First-principles data

r²SCAN run on Sn3SiC in Cm finished: ΔHf = 0.51 eV/atom
HSE run on GaAs in P2/m (remark: doubtful: it includes the strain energy of another functional's geometry) finished: ΔHf = 0.24 eV/atom; vs expt.: GaAs (F-43m): formation enthalpy = -71 kJ/mol (298 K)
HSE run on HfZr5O6 in P-62m finished: ΔHf = -2.77 eV/atom
r2SCAN+D4 run on C₁₂Cl₈N₄O₂ in C2/m, no. 12 finished: ΔHf = 0.00 eV/atom
r²SCAN run on NaGaTe₂ in Cccm, no. 66 finished: ΔHf = -0.65 eV/atom
SCAN run on CaGe₂O₅ in P1̄, no. 2 (remark: doubtful: it includes the strain energy of another functional's geometry) finished: ΔHf = -2.31 eV/atom
r²SCAN run on ZnPb₂Sn₃Te₅Se in Cm, no. 8 finished: ΔHf = -0.37 eV/atom
r²SCAN run on PtPd₂Mg in P4/mmm, no. 123 finished: ΔHf = -0.53 eV/atom